cubic AlAs (100) with a cubic ScS (100) overlayer by r2SCAN+rVV10 with HSE06 band edges (remark: this method failed a lab check: a barrier's change between two metals on one substrate) -> electron barrier height 0.755 eV, hole barrier height 1.22 eV
amorphous ZrO<sub>2</sub> covered by Ti<sub>3</sub>Cu by r2SCAN with HSE06 band edges (remark: a learned potential made the glass; doubtful) -> hole barrier height 4.10 eV
Fm-3m ScAs(100) on P41212 MgAs4(101) by r2SCAN+rVV10 (remark: this method failed a lab check: work of separation) -> work of separation (WoS) 0.815 J/m2
MAX-phase V<sub>2</sub>GaC (0001)/orthorhombic GeAsSe (001) by r2SCAN+rVV10 -> shortest interatomic distance across the interface 2.42 angstrom, interfacial dipole shift -0.0932 eV
cubic SrTiO<sub>3</sub> (100)/monoclinic Li<sub>3</sub>TaO<sub>4</sub> (001) by r2SCAN+rVV10 -> work of separation (WoS) 1.26 J/m2, shortest interatomic distance across the interface 1.94 angstrom, interfacial dipole shift 0.392 eV
amorphous SiO<sub>2</sub> covered by Re<sub>3</sub>Be by DFT-r2SCAN (remark: a learned potential made the glass) -> effective work function (EWF) 4.15 eV, separated-electrode WF 4.41 eV, work of adhesion W<sub>ad</sub> for rigid separation 1.59 J/m2
SnSe (010) [Cmcm]/cubic Si (100) junction by r2SCAN+rVV10 with HSE06 band edges -> hole barrier from SnSe into Si -0.140 eV, electron barrier from Si into SnSe -0.767 eV
rhombohedral Ti<sub>5</sub>Al<sub>2</sub>C<sub>3</sub> (0001)/monoclinic HfSe<sub>3</sub> (001) by r2SCAN+rVV10 -> shortest interatomic distance across the interface 2.44 angstrom, interfacial dipole shift 0.0501 eV
LaGaO<sub>3</sub> (010) (orthorhombic perovskite structure) with a Ni (001) overlayer by r2SCAN+rVV10 -> film–substrate separation 1.56 angstrom
cubic TiN (100)/cubic HfO<sub>2</sub> (110), coincidence cell 2 by r2SCAN+rVV10 -> shortest interatomic distance across the interface 2.01 angstrom, interfacial dipole shift 0.363 eV
amorphous Hf<sub>0.7</sub>Y<sub>0.3</sub>O<sub>1.85</sub> in contact with GaN by r2SCAN with hybrid band edges (remark: a learned potential made the glass) -> valence band offset (barrier for holes from GaN into Hf<sub>0.7</sub>Y<sub>0.3</sub>O<sub>1.85</sub>) 1.17 eV
orthorhombic SrNbO<sub>3</sub> (010)/orthorhombic PbZrO<sub>3</sub> (001) by r2SCAN+rVV10 -> shortest interatomic distance across the interface 2.07 angstrom, interfacial dipole shift -0.257 eV
bcc Nb (100)/rhombohedral NaHF<sub>2</sub> (01-12) by r2SCAN+rVV10 (remark: this method failed a lab check: work of separation) -> work of separation (WoS) 0.678 J/m2
orthorhombic Na<sub>3</sub>AgO<sub>2</sub> (110)/cubic BaSnO<sub>3</sub> (100) junction by r2SCAN+rVV10 with HSE06 band edges -> hole barrier from Na<sub>3</sub>AgO<sub>2</sub> into BaSnO<sub>3</sub> 1.77 eV, electron barrier from BaSnO<sub>3</sub> into Na<sub>3</sub>AgO<sub>2</sub> 1.48 eV
Ni<sub>2</sub>Si on top of Ge (100) by DFT-r2SCAN -> interfacial energy γ 1.30 J/m2
MgBr<sub>2</sub>/WSe<sub>2</sub> van der Waals heterostructure by r2SCAN+rVV10 -> binding energy between the layers 12.3 meV Å⁻², interfacial distance 3.62 angstrom, dipole-induced potential step at the interface -0.0794 eV